DFT results

1. bare (001)-oriented C54 TiSi2 compared to amorphous HfO2 having 6.7 OH sites per square nanometer, initial uptake of tetrakis(dimethylamido)hafnium after the inhibitor butylphosphonic acid (100 Pa; a full layer wherever it stays), precursor at 10 Pa: transition-state theory on optB88-vdW//r²SCAN+rVV10 (no better than guessing on published processes) (remark: r2SCAN+rVV10 missed its lab check on sticking probabilities; first steps on ideal surfaces, not a film's selectivity; one patch of a glass that a learned potential made; the slab has a lower form; this approach missed its lab check on selectivity; uptake on HfO2 is rough; uptake on TiSi2(001) is rough) log10(rate on TiSi2(001) / rate on HfO2) at 150 °C 3.5, log10(rate on TiSi2(001) / rate on HfO2) at 250 °C 3.0